Simulation summary

1. tetragonal Pb2Cd2SnS5 in #107, +0.5% biaxial strain parallel to (110): PET-OMAD-S (machine-learned potential) volume per atom 23 Å^3/atom